{"compound": "CsAsH(010) surface", "space_group": "C2/m, monoclinic", "system": "14.1-Å-thick slab", "method": "HSEsol", "electron affinity [eV]": 2.12}
{"compound": "Cd₅PbS₆", "space_group": "C2/m, monoclinic", "method": "DFT-r2SCAN", "polycrystalline transverse sound velocity [km s⁻¹]": 2.329, "ΘD (elastic) [K]": 279.8}
{"compound": "Sr₂CuO₂ClI", "space_group": "I4mm, tetragonal", "method": "DFT-HSE06", "electronic density of states near the Fermi level (within about 0.2 eV) [states/eV per atom]": 0.094}
{"compound": "Ba₂ZnAl₂", "space_group": "C2/m, monoclinic", "system": "mercury atom occupying a zinc lattice site (Hg_Zn), sublattice concentration 1/7", "method": "DFT-PBEsol", "electronic density of states near the Fermi level (within about 0.4 eV) [states/eV per atom]": 0.778}
{"compound": "Sr₂PdIn₂Sn₄(101) surface", "space_group": "I4/mmm, tetragonal", "system": "22.7-Å-thick slab", "method": "DFT-r2SCAN", "WF [eV]": 3.81}
{"compound": "La₃Rh₂In₂Ga", "space_group": "Amm2, orthorhombic", "method": "DFT-PBEsol", "longitudinal wave velocity of the polycrystalline aggregate [km s⁻¹]": 3.580, "polycrystalline transverse sound velocity [km s⁻¹]": 1.735, "ΘD (elastic) [K]": 201.2}
{"compound": "Ti₂Ru₃Sb₂", "space_group": "R3m, rhombohedral", "system": "neutral antisite titanium on the ruthenium sublattice (Ti_Ru) (site 2 of 3), supercell size: 28 atoms", "method": "DFT-PBEsol", "remark": "doubtful: the cell isn't fully relaxed", "net magnetic moment of the simulation cell (spin only) [μB]": 2.246, "largest single-site spin moment (m_max) [μB]": 0.841}
{"compound": "A15 Nb₃Ir", "system": "platinum atom occupying an iridium lattice site (Pt_Ir), 25% Pt-doped", "method": "DFT-r2SCAN", "length of lattice vector a [angstrom]": 5.155, "⟨d⟩ from the doped site to its 12 NNs [angstrom]": 2.899, "per-atom volume change ΔV/V0 [%]": 0.387}
{"compound": "BaLaFeNbO6", "space_group": "I-4", "system": "S substituting for O (6-fold site), 1 in 24", "method": "PBEsol+DMFT", "maximum PM-phase persistent d-shell moment [μB]": 3.829, "max. d-shell μ_inst [μB]": 3.856}
{"compound": "MoCo₃Ni₄(100) surface", "space_group": "I4/mmm, tetragonal", "system": "5.2-Å-thick slab", "method": "HISS", "total magnetic moment per atom [Bohr magnetons per atom]": 1.27}
{"compound": "Ni3Cu", "space_group": "Imm2", "system": "(100) surface, 4.9 Å film", "method": "DFT-PBEsol", "average distance from each atom to its closest neighbor [angstrom]": 2.367, "slab thickness d between the centres of the outermost atoms [angstrom]": 3.666, "min. internuclear distance [angstrom]": 2.353}
{"compound": "In₂AlNP₂", "space_group": "P1, triclinic", "system": "sulfur atom occupying a nitrogen lattice site (S_N) (next to 4 In), sublattice concentration 1/4", "method": "DFT-HSE06", "remark": "doubtful: it includes the strain energy of another functional's geometry", "substitutional energy [eV]": -1.62}
{"compound": "Mg₄ZnSSe₄", "space_group": "P1, triclinic", "method": "DFT-PBEsol", "longitudinal wave velocity of the polycrystalline aggregate [km s⁻¹]": 4.710, "polycrystalline transverse sound velocity [km s⁻¹]": 2.254, "ΘD (elastic) [K]": 259.4}
{"compound": "RuFeAl₂(110) surface", "space_group": "Fm3̄m, cubic", "system": "8.3-Å-thick slab", "method": "DFT-PBEsol", "total magnetic moment per atom [Bohr magnetons per atom]": 0.43}
{"compound": "TeAsCl", "space_group": "P3m1, trigonal", "system": "two-dimensional structure, thickness of 3 layers", "method": "HISS", "calculated band gap Eg [eV]": 0.00}
{"compound": "Mg2Rh4AlSi", "space_group": "P4/mmm", "method": "DFT-PBEsol", "remark": "doubtful", "enthalpy of mixing ΔH_mix from the Fm3̄m end members MgRh₂Si and MgRh₂Al [meV atom⁻¹]": -35.90}
{"compound": "Ti8Ta2C5", "space_group": "P-1", "system": "neutral Ti vacancy (site 2 of 4), 30-atom cell", "method": "DFT-PBEsol", "electronic density of states near the Fermi level (within about 0.4 eV) [states/eV per atom]": 0.660}
{"compound": "Li2RaSiS4", "space_group": "I-42m", "system": "(100) surface, 16.5 Å film", "method": "N12", "ionization potential [eV]": 5.62}
{"compound": "Zr₂GeSiO₈", "space_group": "P2/m, monoclinic", "method": "DFT-PBEsol", "formation energy from the elements [eV/atom]": -2.72}
{"compound": "MgSc₂InN", "space_group": "P4/mmm, tetragonal", "system": "neutral antisite scandium on the magnesium sublattice (Sc_Mg), 30 atoms per supercell, pure elements as reference", "method": "DFT-PBEsol", "formation energy [eV]": -1.17}
{"compound": "dimagnesium silicide", "space_group": "P4/nmm, tetragonal", "system": "neutral oxygen in an interstitial position (Oᵢ), in the magnesium-rich limit, using a cell of 24 atoms", "method": "DFT-PBEsol", "formation energy [eV]": -3.65}
{"compound": "Co₂NiAl₃(101) surface", "space_group": "P4/mmm, tetragonal", "system": "10.7-Å-thick slab", "method": "DFT (LDA)", "WF [eV]": 4.16}
{"compound": "CsScCdBr₆", "space_group": "P312, trigonal", "system": "sulfur atom occupying a bromine lattice site (S_Br), sublattice concentration 1/18", "method": "HISS", "remark": "doubtful", "calculated largest eigenvalue gap in the neighborhood of the Fermi level [eV]": 2.555}
{"compound": "GdNi₄Si", "space_group": "Cmmm, orthorhombic", "method": "DFT-HSE06", "electronic density of states near the Fermi level (within about 0.4 eV) [states/eV per atom]": 0.389, "spin polarization around the Fermi energy [%]": 5.97, "largest single-site spin moment (m_max) [μB]": 7.139}